Simulation summary

formula & symmetry & system & functional & remark & result \\
\hline
the gas-phase insertion TiCpCl3 + SiH2 → Ti(SiH2Cl)CpCl2 & - & - & ωB97X-D3(BJ) & - & interatomic distance of the former Ti–Cl bond in the product 3.80 Å; Mayer bond order (MBO) of the cleaved Ti–Cl bond in the product 0.03; length of the newly formed Ti–Si bond in the product 2.50 Å; Mayer bond order (MBO) of the newly formed Ti–Si bond in the product 0.89; length of the newly formed Si–Cl bond in the product 2.08 Å; Mayer bond order (MBO) of the newly formed Si–Cl bond in the product 1.06 \\
single Cl-for-O substitution in an amorphous oxide with cation composition In:Ga:Zn = 3:2:1 & - & O site, pre-defect bonds 1.86/1.95 Å to Ga and 2.15 Å to In, E$_{F}$ = E$_{C}$, vs. ½Cl$_{2}$ and ½O$_{2}$ & HSE & a learned potential made the glass; not checked against measurements; one site in one model; includes a lasting rearrangement of the glass & ΔE$_{f}$ (charge +1) 1.10 eV; ΔE$_{f}$ (charge -1) 3.49 eV \\
amorphous Ga-Zn mixed oxide with a molar Ga-to-Zn ratio of 5:1 & - & Ga atom (neighbours O at 1.84, 1.85, 1.90 and 2.28 Å; nearest metal Ga at 2.96 Å; 2.5 Å from the defect) with the most spin in its sphere at an O vacancy (charge +1; the missing O was bonded to 2 Ga and 1 Zn; nearest metals Ga at 1.7 Å, Ga at 2.5 Å, Zn at 2.8 Å, Ga at 3.4 Å and Ga at 3.6 Å) & HSE06 on r2SCAN geometries & a learned potential made the glass; it may ionize in a larger cell; this form is never the stable one in HSE06 & s-projected atomic spin population (PAW sphere) 0.088 electrons; l = 1 projected spin population in the atom's PAW augmentation sphere 0.064 electrons; d-projected spin population within the atomic PAW sphere 0.008 electrons \\
wurtzite ZnO & P63mc & Al on Zn's site, charge +1, no free-carrier scattering, 1e20 defects/cm³, averaged over directions & PBEsol (partly with r2SCAN force constants) + T-matrix and Boltzmann transport & the same calculation in r2SCAN missed its lab check on dopants that give free carriers & phonon thermal conductivity at 300 K with the defect's mass mismatch but unchanged force constants 42.9 W m⁻¹ K⁻¹ \\
α-quartz silica & - & Nb atom occupying a Si lattice site (Nb$_{\mathrm{Si}}$), charge 0, spin 1/2, about C2 symmetry, nucleus: Si with 4 O at 1.60 to 1.62 Å, 3.22 Å from the atom with the most spin, mean of 2 alike & HSE & the isotropic part lacks core polarization & ²⁹Si principal hyperfine coupling constant (smallest in magnitude) -14.7 MHz; median-magnitude eigenvalue of A(²⁹Si) -14.8 MHz; largest-magnitude principal value of the ²⁹Si hyperfine tensor -18.2 MHz \\
H$_{3}$PO$_{4}$-assisted hydrolysis of the Si–N bond of Si(NH$_{2}$)$_{2}$-NH in the Si(NH$_{2}$)$_{2}$NH(SiH$_{2}$NH)$_{2}$ ring (a silicon nitride cluster model) in aqueous solution & - & with 3 extra explicit water molecules and 1 M etchant, via an associative route & ωB97M-V/SMD//B3LYP-D4 & this method missed its lab check; another path, with a much lower barrier, may be taken instead; ωB97M-V's Si-N barriers are far below those from measured etch rates & gas-phase electronic contribution to the activation free energy at 25 °C 88.5 kJ/mol; implicit solvation term in ΔG‡ (25 °C) -63.0 kJ/mol; zero-point component ΔE$_{ZPE}$ of the Gibbs activation energy at 25 °C 9.8 kJ/mol; thermal enthalpy term in the activation free energy at 25 °C -5.2 kJ/mol; entropy correction (-TΔS) to the Gibbs activation energy at 25 °C 12.4 kJ/mol \\
a-Al$_{2}$O$_{3}$ on a-InGaZn$_{4}$O$_{7}$ & - & model's only O atom bonded to two In and one Zn in the amorphous InGaZn4O7 in a stack & PBEsol on HSE06 geometries & atoms' shifts narrowly missed their lab check; one small model of the interface & initial-state O 1s binding energy minus the mean value inside amorphous InGaZn$_{4}$O$_{7}$ 0.36 eV \\
N_O in a-InGaZnO$_{4}$ & - & O site originally coordinated by Zn (1.91 Å) and three In (2.09, 2.18 and 2.27 Å) & HISS & a learned potential made the glass; not checked against measurements, and a related check on crystals missed; a single hole may be bound too weakly; one site in one model & (0/+) donor level below the conduction band 2.35 eV; (-/0) acceptor level below the conduction band 1.55 eV; (0/+) donor level above the valence band 1.21 eV; (-/0) acceptor level above the valence band 2.00 eV \\
(321) twinning boundary of C11b MoSi$_{2}$ & - & - & r2SCAN + Landauer transport & this method missed its lab check on pure metals' clean boundaries; sensitive to the cell, as the crystal has few channels & Sharvin-corrected specific resistance 35.5 fΩ m²; electron reflection coefficient R (mean) 80.4 %; Landauer conductance per unit area 0.02267 ×10¹⁵ S/m² \\
polar orthorhombic (Pca21) Hf0.5Zr0.5O2 with Ti on 3.12% of the cation sites & - & stress-free, one quasi-random Zr16Hf15TiO64 cell, lowest unconstrained path found for polarization reversal in 32 formula units & r2SCAN+rVV10 & - & volume per cation at the transition state 33.49 Å3; calculated energy band gap (at the transition state) 3.7 eV \\
reaction CH3CH(CH3)NC(CH3)(O)NCH(CH3)CH3* → iPr-amd* + O* on Cu(111) & - & iPr-amd: N,N'-diisopropylacetamidinate & harmonic transition-state theory on rev-vdW-DF2 & this method missed its lab check on barriers & decadic logarithm of the forward rate coefficient in s⁻¹ at 200 °C 12.4; decadic logarithm of the forward rate coefficient in s⁻¹ at 300 °C 12.5; decadic logarithm of the forward rate coefficient in s⁻¹ at 400 °C 12.5; log10 k$_{b}$ (s⁻¹ per site, unit coverages) at 300 °C 0.2 \\
the reaction CH2C* → CHC* + H* on Al-terminated γ-TiAl(110) & - & - & RPBE//rev-vdW-DF2 & - & activation energy from the adsorbed reactant 0.71 eV \\
amorphous In-Ga-Zn-O (In:Ga:Zn = 5:1:6) & - & H atom (neighbours In at 1.80 Å (which has 4 O), In at 2.22 Å (5 O); nearest O at 2.63 and 2.67 Å) at an O vacancy holding one H (charge 0; as H on metal; the missing O was bonded to 3 In and 1 Ga; nearest metals In at 2.2 Å, Ga at 2.5 Å, In at 2.7 Å, In at 2.9 Å and Zn at 3.4 Å) & HSE06 on r2SCAN geometries & a learned potential made the glass; it may ionize in a larger cell; this form is never the stable one in HSE06 & s-projected atomic spin population (PAW sphere) 0.002 electrons \\
AlN in the NaCl (B1) structure containing 12.5% zinc and 4.17% molybdenum on the metal sites & - & relaxed lattice parameters and positions (zero stress), one Al$_{40}$Zn$_{6}$Mo$_{2}$N$_{48}$ SQS, no configurational averaging & GGA-PBEsol & not checked against measurements & unit-cell parameter a 4.099 Å \\
ordered Hf$_{0.5}$Zr$_{0.5}$O$_{2}$ & #7 & Cr diffusing interstitially, an ordered alloy, path: the lowest for long-range travel along one line, charge +3 & HSE & a rival form or path lies close; the supercell may bias an open shell's anisotropy; not checked against measurements & lowest principal component of the activation elastic dipole tensor, transition state minus the orientation average of the ground state (positive if the crystal expands) -12.5 eV; intermediate principal value of the saddle-point elastic dipole tensor relative to the orientation-averaged ground state (positive = expansive) -9.8 eV; highest principal value of the activation elastic dipole tensor (saddle point minus orientation-averaged ground state, positive for expansion) 9.1 eV \\
the gas-phase reaction PdCp(allyl) + HF → Pd(allyl)F + CpH & - & - & PBE0-D3(BJ) & not checked against measurements & ΔrH(298 K) 106.3 kJ/mol; entropy change of the reaction at 298 K and 1 bar 42 J/(mol K) \\
amorphous Al$_{2}$O$_{3}$ with 7.2 OH/nm² & - & (dimethylamino)dimethyl(octyl)silane adsorbed, 2.22 nm² of surface per supercell & transition-state theory on rev-vdW-DF2//r2SCAN+rVV10 & not checked against measurements; crowded by its periodic images; one patch of a glass that a learned potential made; the slab has a lower form & Arrhenius activation energy for molecular desorption (250 °C) 1.35 eV; log10 of the rate coefficient for molecular desorption in s⁻¹ at 150 °C 6.5; log10 of the rate coefficient for molecular desorption in s⁻¹ at 250 °C 9.6; log10 of the rate coefficient for molecular desorption in s⁻¹ at 350 °C 11.7; log10 of the rate coefficient for molecular desorption in s⁻¹ at 450 °C 13.2 \\
pristine Ru(0001) & - & C atom (in C10H24N3W; bonded to N and 3 C; one of 2 alike) of reacted W(NtBu)2(NMe2)2 (split into C10H24N3W (on Ru) and C2H6N (on Ru)), adsorbed at a surface density of 0.63 × 10¹⁴ per cm² & RPBE ΔSCF on r2SCAN+rVV10 geometries & not checked against measurements; other products may be lower & core-level C 1s binding-energy shift (relative to C bonded to N and 3 C in gaseous W(NtBu)2(NMe2)2, after adding the adsorbate-free surface's work function) -0.15 eV \\
gaseous Hacnac & - & name: 4-methylamino-3-penten-2-one & ωB97M-V//ωB97X-D3(BJ) & - & vertical ionization potential 7.81 eV; adiabatic ionization energy (AIE) 7.59 eV \\
the reaction NbBr* + H* → Nb* + HBr* on Si-terminated NbSi2(10-12) & - & - & r2SCAN+rVV10//rev-vdW-DF2 & the same calculation in rev-vdW-DF2 missed its lab check; only an estimate, as no saddle converged & activation barrier with respect to the separately adsorbed reactants 2.69 eV \\
amorphous In-Ga-Zn-O (In:Ga:Zn = 1:3:2) & - & Zn atom (bonded to 4 O at 1.92 to 2.20 Å), pristine, quenched model 1 & r2SCAN with semicore states & such values missed their lab check; a learned potential made the glass & ⁶⁷Zn C_Q 29.2 MHz \\
C$_{2}$H$_{3}$⁻ formation by electron attachment to gas-phase C$_{2}$H$_{3}$Cl with loss of a neutral chlorine atom & - & parent molecule: chloroethylene & B2GP-PLYP-D3(BJ)//ωB97X-D3(BJ) & not checked against measurements & thermochemical threshold E$_{th}$(0 K) 3.37 eV \\
GeS$_{2}$ glass & - & reaction Ge-S + HF → Ge-F + H-S of one molecule with one Ge-S bond, for one 2.25 Å Ge–S bond chosen for its low-energy transition state, attacked Ge coordinated by 4 S, leaving S by 2 Ge, Ge–S–Ge angle 104° & PBE0-D3(BJ) on r2SCAN+rVV10 geometries & the same calculation in r2SCAN+rVV10 missed its lab check on reaction energies; a learned potential made the glass; other bonds change too; includes a lasting rearrangement of the glass & reaction energy ΔE referenced to the isolated molecule and the bare glass, negative if favorable -0.45 eV \\
the gas-phase reaction Pt(CO)3(NMe3) → Pt(CO)2(NMe3) + CO & - & - & PBE0-D3(BJ) & - & initial-state Pt-C bond length for the ligand that is lost 1.912 Å; Wiberg-Mayer bond order to the leaving group (total) 0.81; relaxed force constant of the breaking bond 255 N/m; QTAIM charge of the leaving ligand in the reactant -0.15 e; electronic dissociation energy to unrelaxed fragments 190 kJ/mol \\
amorphous Si3N4 with 4.3 NH2 and 4.3 NH per nm² & - & MoO2Cl2 adsorbed on a full inhibitor layer of butyltrihydroxysilane (bound by Si(nBu)(OH)3 + NH2* → SiC4H11O3* + NH3; 3.4 per nm²), less one molecule per cell,, 1.16 nm² cell & ωB97M-V//r2SCAN+rVV10 & not checked against measurements; one patch of a glass that a learned potential made; the reference layer relaxed to a lower form; the slab has a lower form & molecular adsorption energy (negative if bound) -1.40 eV \\
orthorhombic Hf$_{0.5}$Zr$_{0.5}$O$_{2}$(100)/amorphous SiO$_{2}$ stack & - & Zr atom (bonded to 7 O at 2.03 to 2.26 Å; 5.4 Å from the defect's centre; 6.3 Å into the orthorhombic Hf0.5Zr0.5O2 from the interface) at interstitial H (charge +1; 2.2 Å into the orthorhombic Hf0.5Zr0.5O2 from the interface) in a stack & HSE & one small model of the interface; the alloy is an ordered stand-in & IAO atomic charge of zirconium in the electronic ground state 1.62 e \\
reaction between surface-bound NH$_{3}$ and one iodine adatom to give NH$_{2}$ and HI, both adsorbed, on the N-terminated (10-11) face of epsilon-phase TaN & - & - & harmonic transition-state theory on optB88-vdW//rev-vdW-DF2 & the same calculation in rev-vdW-DF2 missed its lab check on barriers & base-10 logarithm of the per-site forward rate constant in s⁻¹ at 200 °C and unit coverages -10.0; base-10 logarithm of the per-site forward rate constant in s⁻¹ at 300 °C and unit coverages -6.1; base-10 logarithm of the per-site forward rate constant in s⁻¹ at 400 °C and unit coverages -3.3; log10 k$_{b}$ (s⁻¹ per site, unit coverages) at 300 °C 4.3 \\
H-covered Mo(110) at a coverage of 14.3 H atoms/nm², starting from the clean surface & - & reaction 1/2 H2(g) → H(surface), periodic surface cell, 0.84 nm² in area & rev-vdW-DF2//r2SCAN+rVV10 & r2SCAN+rVV10 missed its lab check & average reaction energy from zero to this coverage -0.70 eV; average reaction energy from 10.7 per nm² to this coverage -0.67 eV \\
rhombohedral molybdenum disulfide & - & interstitial Al (Al$_{\mathrm{i}}$), chemical potentials referenced to the elemental phases & HSE & a lower state may be missing; not checked against measurements & formation energy with the Fermi level at midgap 1.50 eV; ground-state defect charge for E$_{F}$ − E$_{V}$ = E$_{g}$/2 1 e; ΔE$_{f}$(q = +3) with the Fermi energy at the VBM 0.14 eV; ΔE$_{f}$(q = +2) with the Fermi energy at the VBM 0.32 eV; ΔE$_{f}$(q = +1) with the Fermi energy at the VBM 0.83 eV \\
gaseous POCl2 & - & name: dichlorooxophosphorus & binary-encounter-Bethe (BEB) theory on Hartree-Fock orbitals with an ωB97M-V threshold & not checked against measurements & electron-impact ionization rate constant (Maxwellian EEDF, T$_{e}$ = 2 eV) 1.1e-16 m³/s; electron-impact ionization rate constant (Maxwellian EEDF, T$_{e}$ = 3 eV) 1.2e-15 m³/s; electron-impact ionization rate constant (Maxwellian EEDF, T$_{e}$ = 5 eV) 9.4e-15 m³/s; electron-impact ionization rate constant (Maxwellian EEDF, T$_{e}$ = 10 eV) 5.7e-14 m³/s \\
aqueous conversion of [Zn(CH2N5)(OH)(H2O)2] (distorted tetrahedral, singlet, ligand bound by 1 ring N) to [Zn(CH3N5)(OH)2(H2O)] (tetrahedral, singlet, ligand bound by 1 ring N, protonated at ring N) & - & balanced by liquid water; ligand, in any protonation state: 5-aminotetrazolate & PBE0-D3(BJ)/SMD//B3LYP-D4 with no outer waters & not checked against measurements & standard Gibbs energy change at 25 °C 11.2 kJ/mol \\
dissociative electron attachment to gas-phase NbOBr$_{3}$ yielding Br⁻ and NbOBr$_{2}$ & - & - & ωB97M-V//ωB97X-D3(BJ) & not checked against measurements & thermochemical threshold E$_{th}$(0 K) 0.39 eV \\